First-principles data

RPBE//rev-vdW-DF2 gives AlH3(N(CH3)3) adsorbed on Ru(0001) precovered with 2.5 acac per nm² (1.59 nm² cell, acac: acetylacetonate) (remark: the same calculation in rev-vdW-DF2 missed its lab check on clean surfaces) an adsorption energy E_ads (negative = bound) of -1.60 eV.